Compound, Symmetry, Case, Functional, Mean density of states in a window of roughly ±0.4 eV centred on E_F [states/eV per atom]
Sn3PtTe8, P-3m1, -, LDA, 0.506
Zr3Ti4N7, Immm, -2% equibiaxial strain in (100), PBEsol, 0.373